Task: estimate the r2SCAN-D4//ωB97X-D3(BJ) result for the reactant complex of the gas-phase abstraction Pt(acac)2 + H → Pt(CH3C(O)CHC(CH2)O)(acac) + H2 (doublet; acac: acetylacetonate) (remark: not checked against measurements).
Answer: ΔH_298 with respect to the isolated reactants -69.3 kJ/mol

Task: estimate the r2SCAN+rVV10 result for the reaction N-H* + TiCl4 → N-TiCl3* + HCl at a full inhibitor layer of acetylacetone (enol) (bound by Hacac + NH2* → C5H7O2* + NH3; 3.4 per nm²), less one molecule per cell, on amorphous Si$_{3}$N$_{4}$ film surface with NH$_{2}$ and NH site densities of 4.3 and 4.3 nm⁻², respectively (1.16 nm² surface unit cell) (remark: one patch of a glass that a learned potential made; the slab has a lower form).
Answer: Bader partial charge on the reacting N atom in the transition-state structure -1.65 e, Bader partial charge on the reacting H atom in the transition-state structure 0.34 e, Bader partial charge on the reacting Ti atom in the transition-state structure 2.14 e and Bader partial charge on the reacting Cl atom in the transition-state structure -0.38 e

Task: estimate the rev-vdW-DF2 result for the reaction AlH(acac)* → Al(acac)* + H* on Al-terminated θ-CuAl2(001) (acac: acetylacetonate) (remark: this method missed its lab check; the surface itself rearranges).
Answer: E$_{a}$ from the adsorbed reactant 0.99 eV

Q: What does DFT (r2SCAN) give for antimony on the silicon sublattice at the (110) stacking fault in tetragonal MoSi$_{2}$ (molybdenum disilicide) (I4/mmm, No. 139) (R = 1/4[1$\bar{1}$1])?
A: The Bader charge on Sb at the site closest to the fault plane is -0.05 e, the nearest-neighbour distance of Sb at the site closest to the fault plane is 2.643 Å, the net atomic charge of Sb from Bader analysis, far from the fault is -0.04 e, the Sb nearest-neighbour distance far from the fault plane is 2.641 Å and the defect relaxation volume away from the fault, in the bulk-like region is 9.5 Å3.